DFT results

According to r²SCAN, non-crystalline Ca30La44Ti26 (remark: a learned potential made the glass; the alloy has partly unmixed) has a specific heat capacity in the harmonic approximation at 500 K of 0.288 J/g·K and a specific heat capacity in the harmonic approximation at 600 K of 0.289 J/g·K.
According to r²SCAN+rVV10, Ge22S78 glass (remark: a learned potential made the glass) has a specific heat capacity in the harmonic approximation at 100 K of 0.304 J/g·K, a specific heat capacity in the harmonic approximation at 150 K of 0.401 J/g·K, a specific heat capacity in the harmonic approximation at 200 K of 0.465 J/g·K, a specific heat capacity in the harmonic approximation at 250 K of 0.505 J/g·K, a specific heat capacity in the harmonic approximation at 300 K of 0.532 J/g·K and a specific heat capacity in the harmonic approximation at 400 K of 0.562 J/g·K.
At the r²SCAN level, non-crystalline B31Co13Fe46Ti10 (remark: a learned potential made the glass) shows a specific heat capacity in the harmonic approximation at 500 K of 0.554 J/g·K and a specific heat capacity in the harmonic approximation at 600 K of 0.567 J/g·K.
According to r²SCAN+rVV10, amorphous Hf60Al16Zr16Ta8 oxide (remark: a learned potential made the glass) has a specific heat capacity in the harmonic approximation at 500 K of 0.380 J/g·K and a specific heat capacity in the harmonic approximation at 600 K of 0.393 J/g·K.
At the r²SCAN+rVV10 level, amorphous Al59Li34Si7 oxide (remark: a learned potential made the glass) shows a specific heat capacity in the harmonic approximation at 100 K of 0.289 J/g·K, a specific heat capacity in the harmonic approximation at 150 K of 0.491 J/g·K, a specific heat capacity in the harmonic approximation at 200 K of 0.664 J/g·K, a specific heat capacity in the harmonic approximation at 250 K of 0.805 J/g·K, a specific heat capacity in the harmonic approximation at 300 K of 0.915 J/g·K and a specific heat capacity in the harmonic approximation at 400 K of 1.07 J/g·K.
According to r²SCAN+rVV10, Ge33Se32Te35 glass (remark: a learned potential made the glass) has a specific heat capacity in the harmonic approximation at 100 K of 0.195 J/g·K, a specific heat capacity in the harmonic approximation at 150 K of 0.227 J/g·K, a specific heat capacity in the harmonic approximation at 200 K of 0.242 J/g·K, a specific heat capacity in the harmonic approximation at 250 K of 0.250 J/g·K, a specific heat capacity in the harmonic approximation at 300 K of 0.254 J/g·K and a specific heat capacity in the harmonic approximation at 400 K of 0.259 J/g·K.
At the r²SCAN+rVV10 level, Si0.71B0.29O1.855 glass (remark: a learned potential made the glass; the cells have voids) shows a specific heat capacity in the harmonic approximation at 100 K of 0.278 J/g·K, a specific heat capacity in the harmonic approximation at 150 K of 0.428 J/g·K, a specific heat capacity in the harmonic approximation at 200 K of 0.557 J/g·K, a specific heat capacity in the harmonic approximation at 250 K of 0.668 J/g·K, a specific heat capacity in the harmonic approximation at 300 K of 0.764 J/g·K and a specific heat capacity in the harmonic approximation at 400 K of 0.915 J/g·K.
At the r²SCAN+rVV10 level, La0.4Al0.38Ge0.22O1.61 glass (remark: a learned potential made the glass) shows a specific heat capacity in the harmonic approximation at 100 K of 0.192 J/g·K, a specific heat capacity in the harmonic approximation at 150 K of 0.282 J/g·K, a specific heat capacity in the harmonic approximation at 200 K of 0.351 J/g·K, a specific heat capacity in the harmonic approximation at 250 K of 0.405 J/g·K, a specific heat capacity in the harmonic approximation at 300 K of 0.445 J/g·K and a specific heat capacity in the harmonic approximation at 400 K of 0.500 J/g·K.
According to r²SCAN+rVV10, In0.56Sn0.37Ge0.07O1.72 glass (remark: a learned potential made the glass) has a specific heat capacity in the harmonic approximation at 100 K of 0.162 J/g·K, a specific heat capacity in the harmonic approximation at 150 K of 0.238 J/g·K, a specific heat capacity in the harmonic approximation at 200 K of 0.296 J/g·K, a specific heat capacity in the harmonic approximation at 250 K of 0.340 J/g·K, a specific heat capacity in the harmonic approximation at 300 K of 0.371 J/g·K and a specific heat capacity in the harmonic approximation at 400 K of 0.411 J/g·K.
According to r²SCAN+rVV10, Ge22Se32Te46 glass (remark: a learned potential made the glass) has a specific heat capacity in the harmonic approximation at 100 K of 0.187 J/g·K, a specific heat capacity in the harmonic approximation at 150 K of 0.215 J/g·K, a specific heat capacity in the harmonic approximation at 200 K of 0.229 J/g·K, a specific heat capacity in the harmonic approximation at 250 K of 0.236 J/g·K, a specific heat capacity in the harmonic approximation at 300 K of 0.240 J/g·K and a specific heat capacity in the harmonic approximation at 400 K of 0.244 J/g·K.
At the r²SCAN+rVV10 level, Hf0.53Al0.19Nb0.17Zr0.11O1.99 glass (remark: a learned potential made the glass) shows a specific heat capacity in the harmonic approximation at 500 K of 0.416 J/g·K and a specific heat capacity in the harmonic approximation at 600 K of 0.432 J/g·K.
At the r²SCAN+rVV10 level, Hf0.86La0.14O1.93 glass (remark: a learned potential made the glass) shows a specific heat capacity in the harmonic approximation at 100 K of 0.120 J/g·K, a specific heat capacity in the harmonic approximation at 150 K of 0.176 J/g·K, a specific heat capacity in the harmonic approximation at 200 K of 0.220 J/g·K, a specific heat capacity in the harmonic approximation at 250 K of 0.252 J/g·K, a specific heat capacity in the harmonic approximation at 300 K of 0.276 J/g·K and a specific heat capacity in the harmonic approximation at 400 K of 0.305 J/g·K.
According to r²SCAN+rVV10, As5S50Te45 glass (remark: a learned potential made the glass) has a specific heat capacity in the harmonic approximation at 500 K of 0.315 J/g·K and a specific heat capacity in the harmonic approximation at 600 K of 0.317 J/g·K.
At the r²SCAN level, amorphous W68Y20Al12 (remark: a learned potential made the glass; the alloy has partly unmixed) shows a specific heat capacity in the harmonic approximation at 500 K of 0.168 J/g·K and a specific heat capacity in the harmonic approximation at 600 K of 0.169 J/g·K.
At the r²SCAN level, amorphous Fe78P22 (remark: a learned potential made the glass) shows a specific heat capacity in the harmonic approximation at 500 K of 0.477 J/g·K and a specific heat capacity in the harmonic approximation at 600 K of 0.482 J/g·K.
At the r²SCAN level, amorphous Zr58N34Pd8 (remark: a learned potential made the glass; some cells are partly ordered) shows a specific heat capacity in the harmonic approximation at 100 K of 0.174 J/g·K, a specific heat capacity in the harmonic approximation at 150 K of 0.237 J/g·K, a specific heat capacity in the harmonic approximation at 200 K of 0.278 J/g·K, a specific heat capacity in the harmonic approximation at 250 K of 0.305 J/g·K, a specific heat capacity in the harmonic approximation at 300 K of 0.323 J/g·K and a specific heat capacity in the harmonic approximation at 400 K of 0.344 J/g·K.